Simulation summary

compound, symmetry, case, functional, remark, result
In2AgAu2, "P3m1, #156", "(0001) biaxial strain, ε = +1.5%", PBE+D3(BJ), doubtful, DOS near EF (about ±0.2 eV) 0.348 states/eV per atom
Fe4SrKAs4, "C2/m, #12", "+1% strain along [001], no Poisson relaxation", PBEsol, -, DOS near EF (about ±0.2 eV) 0.805 states/eV per atom
HfSTe, "R3m, #160", at the lattice parameters of MoSTe, PBE+D3(BJ), -, DOS near EF (about ±0.2 eV) 0.852 states/eV per atom; Fermi-surface average of vF 3.399 10⁵ m/s; C11 61.40 GPa; C12 119.8 GPa; C13 52.55 GPa; C33 165.4 GPa
GeIn, "Pm-3m, #221", at the lattice parameters of PdIn, PBE, -, DOS near EF (about ±0.2 eV) 0.455 states/eV per atom; Fermi-surface average of vF 13.54 10⁵ m/s; C11 119.8 GPa; C12 155.6 GPa; C44 37.40 GPa